Computed values

A 2D sheet of monoclinic Hf2ZrS6 [C2/m, monoclinic] (1-layer slab) was studied in PBE+D3(BJ), where its calculated band gap equals 1.15 eV.
Within PBE, neutral v_{Li} (6-fold site) in rhombohedral Li2ZrWO6 [R3, rhombohedral] (cell size N_atoms = 40) is found to have a net spin moment of the cell of 0.999 μB and a largest spin moment on one atom of 0.111 μB.
RuCo3Si8 [Cmmm] was studied in revPBE, where its density of states within about 0.4 eV of the Fermi level equals 0.400 states/eV per atom.
a S-phase MgCuAl2(001) slab (thickness t = 14.2 Å) was studied in PBE, where its work function equals 4.38 eV.
Sb_{Ge} (site 2 of 5) in tetragonal ordered Sn0.2Ge0.8 [I-4m2, tetragonal] (12.5% Sb-doped) was studied in PBE, where its density of states within about 0.4 eV of the Fermi level equals 0.285 states/eV per atom.
Within SevenNet-l3i5+D3(BJ) (machine-learned potential), neutral v_{Pb} (site 1 of 2) in rhombohedral Pb2HfZrO6 [R3m, rhombohedral] (relative to the pure elements, supercell of 30 atoms) is found to have a formation energy of 4.47 eV.
Within PBEsol, a 2D sheet of Al2In4Te3Se3 is found to have an energy of mixing from In2TeSe and Al2TeSe as such sheets of 3.156 meV/atom.
Within PBE, a rutile MoO2(001) slab [P4_2/mnm, tetragonal] (thickness t = 6.4 Å) is found to have a distance between the film's outermost nuclei of 4.664 Å.
Within HSEsol, a sheet of CdCl2-type CdBr2 [R-3m] (2 layers) is found to have a calculated smallest direct gap of 4.205 eV. When bulk CdBr2 (R-3m) is measured, the band gap is 4.47 eV.
The (001) surface of Fe3Ni2 [Immm] (6.6 Å film) was studied in LDA, where its net magnetic moment equals 1.79 μB/atom.
Within rev-vdW-DF2, a 2D sheet of orthorhombic Sb2Se3 [Pnma, orthorhombic] (1-layer slab) is found to have a mean electron effective mass of 0.14 m_e.
Within PBE, the (110) surface of V2CN [P4/mmm] (4.1 Å film) is found to have a mean distance to the nearest neighbour of 1.999 Å, a distance between the film's outermost nuclei of 2.200 Å and a shortest distance between two atoms of 1.963 Å.
Within PET-MAD-S 1.6+D3(BJ) (machine-learned potential), a chalcopyrite CuInSe2(110) slab [I-42d, tetragonal] (thickness t = 6.2 Å) is found to have a surface energy of 0.55 J/m2.
Within PBE+D3(BJ), a 2D sheet of monoclinic TiSnS3Se [Pm, monoclinic] (1-layer slab) is found to have a density of states within about 0.2 eV of the Fermi level of 0.193 states/eV per atom.
Within HSE06@PBE, a zinc-blende AlAs(110) slab (thickness t = 10.1 Å) is found to have a calculated smallest direct gap of 1.978 eV. When bulk AlAs (zincblende, F-43m) is measured, the smallest direct gap is 2.95 eV (300 K).
Within PBE, an orthorhombic Zr2PbSi(100) slab [Pmn2_1, orthorhombic] (thickness t = 4.0 Å) is found to have a surface energy of 1.16 J/m2.